Al diffusion along the coincidence interface of Cu(111) with Ta-terminated WC-type TaN(0001), 4:3 heterointerface supercell, azimuthal angle 30°, misfit strain of -0.6% and -0.6% accommodated in TaN by DFT (PBEsol) (remark: the same calculation in r2SCAN missed its lab check; an idealized interface) → E(substitutional Al) − E(most stable Al state there) 0.00 eV, relative energy of the substitutional Al–vacancy pair on Cu sites, referenced to the most stable Al state there 0.68 eV, interstitial or interstitialcy Al defect energy, with the most stable Al state there as zero 0.91 eV